Calculated properties

- ZnSrAsF [P4/nmm], (101)-oriented surface, Sr-terminated, with ZnF beneath, from the bulk band edges: HSE06 ionization potential 2.84 eV
- hexagonal perovskite Ru2MgBa3O9, (10-10)-oriented surface, terminated by Ba2O2 (out of Ba2Ru2O2), with 2 O, 2 Ru (out of Ba2Ru2O2) and 4 O beneath, from the bulk band edges: HSE06 ionization potential 4.35 eV
- AuAlS2 [P63/mmc], (10-10) surface, ending in AuS2 over 2 Al, from the bulk band edges: r2SCAN ionization potential 6.46 eV
- SnAl2Te [I-42d], (110)-oriented surface, SnAl2Te-terminated, with SnAl2Te beneath, from the bulk band edges: HSE06 ionization potential 5.02 eV
- scandium carbodiimide (Sc2(CN2)3) [R-3c], (01-12)-oriented surface, N-terminated, with C beneath, from the bulk band edges: r2SCAN ionization potential 6.98 eV
- orthorhombic perovskite strontium plumbate, (010)-oriented surface, terminated by half a layer of O, with Pb beneath, from the bulk band edges: HSE06 ionization potential 6.10 eV
- Tl2SnAs2S6 [P-3], (0001) surface, ending in Tl over 3 S, from the bulk band edges: HSE06 ionization potential 5.44 eV
- IrAs3 [Im-3], (110) surface, ending in 2 As over Ir2As2, from the bulk band edges: r2SCAN ionization potential 4.58 eV
- In3Cu3SiSe8 [P-4], (102)-oriented surface, Se-terminated, with Cu and CuSiSe beneath, from the bulk band edges: HSE06 ionization potential 5.85 eV
- lead fluoride sulfate (Pb2(SO4)F2) [C2/c], (31-1)-oriented surface, PbO3F-terminated, with S beneath, from the bulk band edges: r2SCAN ionization potential 6.38 eV
- CuZn2AlS4 [I-42m], (101) surface, ending in half a plane of Cu over S, from the bulk band edges: r2SCAN ionization potential 5.66 eV
- Sc2Ba3O5S [P4/mmm], (113)-oriented surface, terminated by half a layer of Sc2S, with 2 O beneath, from the bulk band edges: HSE06 ionization potential 3.39 eV
- SnMg2GeP4 [I-4], (001)-oriented surface, terminated by half a layer of P, with MgGe beneath, from the bulk band edges: r2SCAN ionization potential 5.72 eV
- PdNa2O3 [C2/m], (131)-oriented surface, O-terminated, with Na2PdO beneath, from the bulk band edges: r2SCAN ionization potential 4.83 eV
- cubic strontium magnesium tungstate, (100)-oriented surface, MgWO4-terminated, with Sr2O2 beneath, from the bulk band edges: r2SCAN ionization potential 6.22 eV
- Rb3BAs2 [C2/c], (110)-oriented surface, RbAs-terminated, with Rb beneath, from the bulk band edges: HSE06 ionization potential 3.20 eV
- zinc peroxide (ZnO2) [Pa-3], (110)-oriented surface, O-terminated, with Zn2O2 beneath, from the bulk band edges: r2SCAN ionization potential 5.92 eV
- InMg2CuSe4 [Cm], (110)-oriented surface, Se-terminated, with Mg, Se and In beneath, from the bulk band edges: HSE06 ionization potential 5.07 eV
- NbLa3O7 [Cmcm], (101)-oriented surface, terminated by half a layer of O, with O and O beneath, from the bulk band edges: r2SCAN ionization potential 5.98 eV
- lanthanum phosphate (LaPO4) [P21/c], (001)-oriented surface, terminated by half a layer of O, with La beneath, from the bulk band edges: r2SCAN ionization potential 7.66 eV
- silver lanthanum tungstate (LaAgW2O8) [C2/m], (110)-oriented surface, O-terminated, with O and LaAgO2 beneath, from the bulk band edges: r2SCAN ionization potential 6.44 eV
- AgPS [Pnma], (010) surface, ending in AgPS over AgPS, from the bulk band edges: HSE06 ionization potential 5.45 eV
- FeCuLuBaO5 [P4mm], (103)-oriented surface, terminated by half a layer of O, with Ba, O and Fe beneath, from the bulk band edges: HSE06 ionization potential 5.42 eV
- Ni-diopside (NiCaSi2O6), (110)-oriented surface, O-terminated, with Ni beneath, from the bulk band edges: HSE06 ionization potential 8.13 eV